DFT results

Crystal; Space group; System; Theory; Calculated band gap [eV]
Hg2CaGe; Fm-3m; -; SCAN; 0.00
AuPt5; C2/m; 16 GPa; DFT-HSE06; 0.00
MgSO; Imm2; -; DFT-HSE06; 2.06
ZrNbGaC; P-6m2; P-6m2 order with 0% unlike pairs; DFT-HSE06; 0.00
stannite Cu2HgSiTe4; -; 4 GPa; evGW@r2SCAN; 0.68
Sn4S2OSe3Te2; Pm; (001) in-plane biaxial strain of +2.4%; DFT (LDA); 0.00
FeCo8; I4/mmm; -1.6% [100] uniaxial strain; DFT-PBEsol; 0.00
Ba4Ru2SO7; C2/m; -; mBEEF; 0.00
Pb3CGe2; P-4m2; -; r2SCAN+D3(BJ); 0.00
MoNbAs3; C2/m; (100) in-plane biaxial strain of -2.4%; GAM; 0.00
K2FeSe2O6; R-3m; -; DFT-HSE06; 3.56
ordered Al0.5Ga0.5N; P3m1; P3m1 atomic arrangement with 12% mixed pairs; DFT (LDA); 2.60